monoclinic BrF2InPb (space group P21/m); HSE06; computed Eg (direct): 3.34 eV; computed electronic band gap Eg with SOC included: 2.96 eV; computed minimum vertical band gap in the presence of SOC: 3.09 eV
Li2CrO2 (space group Immm); HSE06; computed Eg (direct): 3.46 eV
CeGdH2Br4 (space group P-6m2); HSE06; computed Eg (direct): 3.87 eV
monoclinic FK2ORb (space group P21/m); HSE06; computed Eg (direct): 2.61 eV; computed electronic band gap Eg with SOC included: 2.61 eV